SiGe (F-43m) with Ga on 6.25% of the Si sites (1.5×10²¹ cm⁻³), ordered alloy, periodic array of neutral dopants, at the undoped r2SCAN lattice, no spin-orbit coupling by r2SCAN (remark: the same calculation in HSE06 missed its lab check) => calculated bandgap shift of the undoped host with the same number of holes and a uniform compensating background 0.032 eV, hole effective mass from the plasma frequency (undoped host in jellium, same p) 0.349 m0, unscreened plasma energy of the undoped host at the same hole concentration with a jellium background 2.41 eV
isolated Ir adatom on Cu(100) under 1.5% biaxial compressive strain by transition-state theory on RPBE with r²SCAN+rVV10's prefactor (remark: not checked against measurements) => per-path rate constant for hopping in the lowest-barrier direction at 25 °C 3.8e-06 s⁻¹, per-path rate constant for hopping in the lowest-barrier direction at 100 °C 0.015 s⁻¹, per-path rate constant for hopping in the lowest-barrier direction at 250 °C 190 s⁻¹, per-path rate constant for hopping in the lowest-barrier direction at 400 °C 35000 s⁻¹
initially bare wurtzite ZnO(10-10), after adsorbing 1.5 HCl per nm², 1.34 nm² cell by r²SCAN+rVV10 => mean Bader charge before modification of surface Zn bonded to 1 Cl of the added atoms 1.24 e, mean atoms-in-molecules (AIM) Bader charge after the modification for surface Zn having 1 added Cl in its coordination shell 1.26 e, average initial length of the Zn–O back bonds left unbroken by the modification, for surface Zn atoms that bond to 1 added Cl 1.888 angstrom, mean Zn–O back-bond length after modification, intact back bonds of surface Zn bonded to 1 added Cl 1.984 angstrom
bare (110) face of RuAl, surface Al atom (bonded to 6 Ru and 2 Al, and to F of the adsorbate; level with the adsorbate-free surface's top heavy atom; one of 2 alike) beside reacted CF3 (split into CF (on Ru) and 2 × F (on Al and Ru)), surface concentration Γ = 1.00 nm⁻² by r²SCAN+rVV10 (remark: other products may be lower) => minimum Al–Ru bond length 2.50 angstrom, Al-Ru bond length (max) 2.81 angstrom, shortest Al–Al bond length 2.87 angstrom, longest Al-Al bond distance 2.94 angstrom, surface–adsorbate Al–F bond length 1.77 angstrom
wurtzite GaN with Zn on 33.3% of the cation sites and Nb on 16.7% of the cation sites, stress-free, one quasi-random Ga24Zn16Nb8N48 cell by LDA (remark: not checked against measurements) => a-axis lattice constant 3.228 angstrom, lattice constant c 5.153 angstrom
β-Si3N4 in P63/m, N on Si's site, charge +2, Cs symmetry, local vibrational mode: the 3rd highest of 4, mostly of atoms other than the defect's N, in a phonon gap by RPBE at r²SCAN's lattice (remark: its lab check passed, but had no case like this) => harmonic wavenumber 831 cm⁻¹
the reaction N(CH3)3* → CH3N(CH2)CH3* + H* on γ-TiAl(110) by non-spin-polarized r²SCAN+rVV10//rev-vdW-DF2 in VASP (remark: the same calculation in rev-vdW-DF2 missed its lab check; these minima needn't be the lowest) => forward energy barrier measured from the nearest reactant-side minimum along the reaction path 1.662 eV, reverse reaction barrier, E_b,rev, from the minimum reached by downhill relaxation from the TS to the product side 1.777 eV
clean (110) surface of molybdenum, reaction Mo(CO)6 → Mo(CO)5* + CO* at a full inhibitor layer of 2,2,6,6-tetramethyl-3,5-heptanedione (enol) (bound by Hthd → C11H19O2* + ½ H2; 1.3 per nm²), lateral cell area: 1.54 nm² by rev-vdW-DF2//r²SCAN+rVV10 (remark: not checked against measurements) => E(adsorbed products) − E(separated reactants) -4.00 eV
gas-phase reaction Ru(C2H5)Cp(CO)2 + SiH(NH2)3 → RuH(C2H5)(CO)2 + Si(NH2)3(cyclo[CHCHCHCHCH]), second reactant: a molecular model of a hydride on nitride; surface modeled: silicon nitride by PW6B95-D3(BJ)//ωB97X-D3(BJ) (remark: not checked against measurements; the saddle lies below the separated products; another of the model's groups binds in the highest saddle, which may lie too low) => Δ‡H at 298 K (singlet PES, referenced to separated reactants) 151.3 kJ mol⁻¹
gas-phase ion-pair formation e⁻ + SiMe2(OEt) → SiMe2⁻ + OEt⁺ (rearranged) + e⁻ by B2GP-PLYP-D3(BJ)//ωB97X-D3(BJ) (remark: not checked against measurements) => 0 K thermochemical threshold energy 9.70 eV
six-coordinated surface site of ScF₃(100), reaction Sc(CH3)2* + F* + CH4(g) → Sc(CH3)3* + HF(g) at a top Sc atom (originally bonded to 6 F), lateral cell area of 1.62 nm² by ωB97M-V//r²SCAN+rVV10 (remark: not checked against measurements) => reaction energy of ligand uptake 3.06 eV
reactant adduct of the vapor-phase abstraction step MoF₅ + CH₃ → MoF₄ + CH₃F, triplet electronic state by ωB97M-V//ωB97X-D3(BJ) (remark: not checked against measurements) => relative enthalpy ΔH at 298 K (isolated reactants taken as zero) -29.0 kJ mol⁻¹